bulk InF₃ crystal (space group R-3c), etch reaction InF3(s) + 3 Htfac(g) → In(tfac)3(g) + 3 HF(g) (tfac = trifluoroacetylacetonate); RPBE//r²SCAN+rVV10 (remark: only r2SCAN+rVV10 has a lab check's verdict); overall reaction energy, normalized per atom removed: 1.30 eV
substitutional Co (on Ti) at the (113) twin interface in Strukturbericht C54 TiSi₂, 2.79 nm⁻² solute, setting a < b < c; DFT-r2SCAN (remark: the solute changed the boundary's structure); minimum Co-Si internuclear distance: 2.24 Å; net atomic charge of the Co solute from Bader analysis: -0.73 e; expansion normal to the boundary relative to the clean boundary: -0.10 Å